r²SCAN+rVV10 gives tetragonal AgIn2AsTe2 (I-4m2) a states at Fermi level with spin-orbit coupling of 0.006 per eV per atom. r²SCAN+rVV10 predicts that monoclinic Sn5Se6 (C2/m) has a states at Fermi level with spin-orbit coupling of 0.33 per eV per atom.